- (V_O + 2F) defect near the interface of orthorhombic HfO₂(100) on an amorphous SiO₂ layer, d = 0.7 Å from interface 1, in the o-HfO₂ region: r2SCAN (remark: one site in one model; includes a wider rearrangement of the stack; involves a charge at which the stack's own anions bond to each other; the same calculation in HSE06 missed its lab check) transition level above valence band of orthorhombic HfO2 (+2/+1) 0.82 eV
- dissociation of adsorbed CHCCHCHO into adsorbed CHCHCCH and O on Pt(111): r2SCAN+rVV10//rev-vdW-DF2 (remark: not checked against measurements) reaction energy (each species adsorbed separately) 0.29 eV
- zinc-blende GaP (F-43m), Zn on Ga's site next to interstitial H, charge -1, spin 1/2, about Cs symmetry, nucleus: P with 1 H at 1.51 Å, 3 Ga at 2.34 to 2.58 Å and 1 Zn at 2.42 Å, 2.58 Å from the atom with the most spin: PBEsol on HSE06 geometries (remark: this charge is never the stable one) net spin on the atom (in its Voronoi cell) 0.099 electrons
- gaseous SeMe(tBu)⁺, doublet, cation of: (tert-butyl)(methyl)selenium: ωB97X-D3(BJ) Hirshfeld charge on the Se atom 0.51 e, Hirshfeld charge on the methyl ligand 0.19 e, Hirshfeld charge on the tert-butyl ligand 0.30 e, Hirshfeld spin population on the Se atom 0.85, Hirshfeld spin population on the methyl ligand 0.08, Hirshfeld spin population on the tert-butyl ligand 0.08